Computed values

## Ta<sub>4</sub>N<sub>3</sub> [I4/mmm, #139], neutral nitrogen-site vacancy, lowest-energy V_N site, Δμ_N = 0 relative to the elemental phase
r2SCAN results
remark: not checked against measurements
E<sub>form</sub>: 1.89 eV

## NbSi<sub>2</sub> [P6<sub>2</sub>22, #180], neutral niobium-site vacancy, with pure niobium as the reservoir for the removed atom
PBEsol on rescaled r2SCAN geometries results
remark: not checked against measurements
E<sub>form</sub>: 3.86 eV